harmonic transition-state theory on RPBE//rev-vdW-DF2 gives MoOCl4* → MoCl4* + O* on Mo(110) precovered with 5.3 CO/nm² (1.12 nm² cell) (remark: a pose with a barely broken bond is lower; an adsorbed state may be short-lived; it may split as it lands; the saddle has no imaginary mode on a rigid slab; the layer rearranges into a higher form than its reference, and a lower one may exist; may be too fast, as any rise to the separated fragments isn't counted; further bonds break past the saddle) a base-10 logarithm of the forward reaction rate constant in s⁻¹ at 200 °C of 12.4, a base-10 logarithm of the forward reaction rate constant in s⁻¹ at 300 °C of 12.3 and a base-10 logarithm of the forward reaction rate constant in s⁻¹ at 400 °C of 12.3.
harmonic transition-state theory on rev-vdW-DF2 gives the reaction Ir(hfac)(CO)2* → Ir(hfac)(CO)* + CO* on Ir(211) precovered with 7.7 NH per nm² (1.82 nm² cell, hfac: hexafluoroacetylacetonate) (remark: this method missed its lab check on clean surfaces' barriers; an adsorbed state may be short-lived; it may split as it lands; may be too fast, as any rise to the separated fragments isn't counted) a base-10 logarithm of the forward reaction rate constant in s⁻¹ at 200 °C of 13.0, a base-10 logarithm of the forward reaction rate constant in s⁻¹ at 300 °C of 13.1 and a base-10 logarithm of the forward reaction rate constant in s⁻¹ at 400 °C of 13.1.
PBE0-D3(BJ)//ωB97X-D3(BJ) predicts that the gas-phase dissociative electron attachment e⁻ + SbCl2(OSiMe3) → SbCl2 + OSiMe3⁻ (remark: not checked against measurements) has a thermodynamic threshold (T = 0 K) of 0.99 eV.
RPBE on r2SCAN geometries gives Zn on Si's site in CoSi2 (Fm-3m) (remark: not checked against measurements) a defect formation energy of dissolved Zn, chemical potentials fixed by bulk Zn and bulk Si of 1.21 eV.
r²SCAN predicts that Ca migration by the vacancy mechanism in Mo2C (Pbcn) (on Mo's site, paired with a vacancy of Mo, axes a < c < b) (remark: not checked against measurements) has a vacancy–solute binding energy, positive for attraction of 1.31 eV.
ωB97X-D3(BJ) gives the activated complex in the gas-phase protolytic reaction between WCl2F3 and HF that yields WClF4 and HCl (doublet path) a bond-breaking W···Cl distance of 2.54 angstrom, a W–Cl Mayer BO (bond being broken) of 0.53, a bond-breaking H···F distance of 1.26 angstrom, a H–F Mayer BO (bond being broken) of 0.33, a distance between the W and F atoms of the bond being made of 2.05 angstrom and a Mayer bond order of the forming W-F bond of 0.57.
r²SCAN predicts that an O atom (bonded to 2 In and 2 Zn; 3.10 Å from the defect) at an O vacancy (charge 0; the missing O was bonded to 1 Ga and 2 Zn; nearest metals Ga at 1.5 Å, Zn at 1.7 Å, Zn at 2.2 Å, Zn at 3.1 Å and Zn at 3.2 Å) in amorphous multicomponent oxide with In, Ga and Zn cations in a mole ratio of 1:1:4 (remark: not checked against measurements; a learned potential made the glass; with the core hole its sign may differ) has an O 1s binding energy shift in the initial-state approximation, relative to the O mean in the pristine film of 0.29 eV and a ΔE_B(O 1s, initial state) with respect to the same site in the defect-free cell of 0.24 eV.
CCSD(T)//ωB97X-D3(BJ) predicts that the gas-phase DI process e⁻ + Mo(CO)3(PH3) → 2e⁻ + Mo(CO)3⁺ + PH3 (remark: not checked against measurements) has a thermodynamic threshold (T = 0 K) of 9.37 eV.
HSE06 predicts that the O vacancy next to a F dopant on an O site (VO–FO) in C-type yttria (charge 0, spin 1/2, about C1 symmetry, nucleus: F with 4 Y at 2.33 to 2.58 Å, part of the defect, 2.58 Å from the atom with the most spin) has a spin-up minus spin-down electron count in the atom's Voronoi cell of 0.047 electrons, a local s-channel spin population (PAW-sphere projection) of 0.001 electrons and a N_p↑ − N_p↓ in the atom's PAW sphere of 0.005 electrons.
r²SCAN predicts that Zn segregated at the Σ5 (310)[001] symmetric tilt grain boundary in fcc Al (one solute atom per 1.01 nm²) (remark: this method missed its lab check) has an energy change on moving the solute from a substitutional site in bulk Al to the most stable segregation site of -0.19 eV.
RPBE//rev-vdW-DF2 predicts that the reaction TaH(NH2)Cp2* + H* → Ta(NH2)Cp2* + H2* on N-terminated ε-TaN(10-11) (remark: an adsorbate's ring lies on the surface, and has nearly left its metal; the path's real top is probably higher; only an estimate, as no saddle converged; a reactant or product has no intact minimum) has an activation energy relative to the separately adsorbed reactants of 0.97 eV.
HISS gives germanium in place of silicon close to where SiO2 meets the polar surfaces of the 4H polytype of SiC (1.1 Å into the amorphous SiO2 from interface 2, the C face, (000-1), of 4H-SiC against SiO2, at a site bonded to 1 C + 3 O) (remark: one site in one model; shallow levels aren't counted) a thermodynamically stable charge state over the entire 4H-SiC band gap of 0.00 e.
HSE06 on r2SCAN geometries gives an In atom (bonded to 5 O; to 6 O without the defect; 2.77 Å from the defect) at an O vacancy holding one H (charge +1; as H on metal; the missing O was bonded to 4 In; nearest metals In at 2.1 Å, In at 2.2 Å, In at 2.4 Å, In at 2.8 Å and Zn at 3.7 Å) in non-crystalline In-Zn oxide of metal composition In:Zn = 2:1 (remark: such values missed their lab check, which had only other elements; a learned potential made the glass; the structure isn't a minimum in HSE06) a QCC C_Q for In-115 of -105 MHz.
r²SCAN predicts that the oxygen vacancy near the interface between HfO2 and Ga-terminated GaAs(001) (2.3 Å into the amorphous HfO2 from interface 2, the lower cation-terminated (001) face of GaAs against HfO2, at a site bonded to 3 Hf) (remark: one site in one model; one charge is only metastable; the defect moves or rebonds away from this site; not converged with the cell's size; a lower structure may be missing; the same calculation in HSE06 missed its lab check) has a (+2/0) charge transition level above the VBM of GaAs of 2.10 eV.
transition-state theory with Eckart tunneling on ωB97M-V//ωB97X-D3(BJ) predicts that the gas-phase protolysis AlCl2F + HF → AlClF2 + HCl (remark: this method missed its lab check on rates; in ωB97M-V at 300 °C it's limited by collisions, so only an upper bound; overstated, as the saddle lies below the reactants) has a log₁₀ of the rate coefficient in cm³ molecule⁻¹ s⁻¹ at 100 °C in the high-pressure limit of -9.3, a log₁₀ of the rate coefficient in cm³ molecule⁻¹ s⁻¹ at 200 °C in the high-pressure limit of -9.3, a log₁₀ of the rate coefficient in cm³ molecule⁻¹ s⁻¹ at 300 °C in the high-pressure limit of -9.5 and a log₁₀ of the rate coefficient in cm³ molecule⁻¹ s⁻¹ at 400 °C in the high-pressure limit of -9.8.
HSE06 gives an O atom (bonded to 3 Al at 1.76 to 1.83 Å; 3.4 Å from the defect's centre; 4.1 Å into the amorphous Al2O3 from the interface) at an O vacancy with 2 N in place of 2 O beside it (charge 0; 0.7 Å into the amorphous Al2O3 from the interface) in a stack of a-Al2O3/a-InGaZn4O7 stack (remark: one small model of the interface; includes a wider rearrangement of the stack; atoms move off their sites) a ground-state O partial charge from intrinsic atomic orbitals of -0.92 e.
HSE06 on r2SCAN geometries predicts that an O atom (bonded to 2 In and 1 Ga; 2.78 Å from the defect) at an O vacancy with one H 2.3 Å away (charge -1; as H on metal; the missing O was bonded to 1 In, 1 Ga and 1 Zn; the metals nearest to the vacant site are Ga at 1.6 Å, In at 1.8 Å, Zn at 2.6 Å, Zn at 2.9 Å and Ga at 3.4 Å) in amorphous multicomponent oxide with In, Ga and Zn cations in a mole ratio of 2:1:1 (remark: such values missed their lab check; a learned potential made the glass; metals trap two of the electrons, and in HSE06 such forms are almost never as stable as charge +1) has a ¹⁷O quadrupolar coupling constant C_Q of 4.43 MHz.
harmonic transition-state theory on r2SCAN+rVV10//rev-vdW-DF2 gives the reaction Cu(hfac)(cod)* → Cu(cyclo[CCH2CH2CHCHCH2CH2CH])(hfac)* + H* on Al-terminated θ-CuAl2(001) precovered with 15.9 Al per nm² (1.83 nm² cell, cod: 1,5-cyclooctadiene, hfac: hexafluoroacetylacetonate) (remark: the same calculation in rev-vdW-DF2 missed its lab check on clean surfaces' barriers; the surface itself rearranges; may be too fast, as any rise to the separated fragments isn't counted) a base-10 logarithm of the forward reaction rate constant in s⁻¹ at 200 °C of -2.1, a base-10 logarithm of the forward reaction rate constant in s⁻¹ at 300 °C of 0.4, a base-10 logarithm of the forward reaction rate constant in s⁻¹ at 400 °C of 2.2 and a log10 of the reactive uptake coefficient per gas-surface collision at T = 300 °C of 0.0.
ωB97M-V//ωB97X-D3(BJ) gives the RhCl3···CH3CH2I precursor complex on the gas-phase oxidative-addition pathway to Rh(C2H5)Cl3I (singlet) (remark: not checked against measurements; a ground state's spin is unsure) an enthalpy at 298 K with respect to the infinitely separated reactants of -85.9 kJ mol⁻¹.
transition-state theory on ωB97M-V//r2SCAN+rVV10 gives the reaction S-H* + ZnEt2 → S-ZnEt* + C2H6 (first ligand exchange) on Ge(100)-(2×1), with one SH and one H on each dimer, and every SH on the same side of the row (1.28 nm² cell) (remark: r2SCAN+rVV10 missed its lab check on barriers) a log₁₀ of the first-order rate constant for reaction from the adsorbed state, in s⁻¹, at 100 °C of 1.8, a log₁₀ of the first-order rate constant for reaction from the adsorbed state, in s⁻¹, at 200 °C of 4.0, a log₁₀ of the first-order rate constant for reaction from the adsorbed state, in s⁻¹, at 300 °C of 5.5 and a log₁₀ of the first-order rate constant for reaction from the adsorbed state, in s⁻¹, at 400 °C of 6.5.
LAK + Landauer transport predicts that B at the Σ11(113)[1-10] STGB in bcc W (interstitial, 1.0 solute atoms per nm²) (remark: the same calculation in r2SCAN missed its lab check on pure metals' clean boundaries; may not be converged) has a change in specific resistance relative to the clean grain boundary of 0.020 fΩ m², a Sharvin-corrected specific resistance of 1.50 fΩ m², an average reflection probability R of 53.0 % and a G/A (Landauer) of 0.3540 ×10¹⁵ S/m².
HSE06 gives a Ti dopant on a Zr site next to a Mg dopant on a Zr site (TiZr–MgZr) in monoclinic zirconium dioxide (in its lowest form at each charge) (remark: not checked against measurements) a lowest principal value of the force dipole tensor at defect charge q = 0 (positive when it dilates the crystal) of -13.9 eV, an intermediate eigenvalue of the elastic dipole tensor in charge state 0 (positive for lattice expansion) of -8.9 eV and a P_1 in the 0 charge state (elastic dipole principal values ordered P_1 ≥ P_2 ≥ P_3, positive for dilatation of the crystal) of -0.6 eV.
r²SCAN gives Co diffusion along the coincidence-site-lattice interface between Cu(111) and N-terminated WC-structured TaN(0001) (matched at 4:3 surface cells, rotated by 30°, TaN strained by -0.6% and -0.6%) (remark: this method missed its lab check; an idealized interface) a total activation energy for diffusion along [-101] of 1.21 eV, a total activation energy for diffusion along [1-21] of 1.21 eV, a change in diffusion activation energy from bulk to boundary (direction of lowest activation energy) of -0.78 eV and a lowest grain-boundary diffusion activation energy relative to bulk, including the segregation energy of -1.17 eV.
r²SCAN predicts that an O atom (neighbours Ga at 1.89 Å (which has 4 O), Zn at 1.97 Å (4 O), Zn at 2.01 Å (4 O), In at 2.25 Å (6 O); 3.89 Å from the defect) at an O vacancy (charge +2; the missing O was bonded to 1 In, 1 Ga and 1 Zn; nearest metals Zn at 2.7 Å, Zn at 2.7 Å, Ga at 2.8 Å, In at 3.1 Å and Ga at 3.6 Å) in amorphous multicomponent oxide with In, Ga and Zn cations in a mole ratio of 2:1:2 (remark: such values missed their lab check; a learned potential made the glass; includes a lasting rearrangement of the glass; the sign means little, as η is near 1) has a ¹⁷O quadrupolar coupling constant C_Q of 1.71 MHz and a quadrupolar asymmetry parameter η_Q of 1.